crystal, space group, case, method, magnetic moment per atom [μB/atom]
cubic Mn4Co8ZnIn3, Pm-3m, -, vdW-DF2, 1.0
orthorhombic HfTa2VO8, C222, -, GGA-PBEsol, 0.2
L12 Fe3Ga, Pm-3m, -, GGA-PBEsol, 1.7
monoclinic ScVTa2O8, P2, +3% equibiaxial strain in (001), LAK, 0.2
orthorhombic CoNiZnO4, Imma, pressure: 2.5 GPa, GGA-PBEsol, 0.1
CsCrTe2, R3m, "+1% biaxial strain in the (0001) plane, other dimensions held", GGA-PBEsol, 0.8
orthorhombic ZnPt4Ni2Pd2, Imm2, -, GGA-PBEsol, 0.1
cubic MoCu3S4, P-43m, fixed MoCu3Se4 cell, LDA, 0.0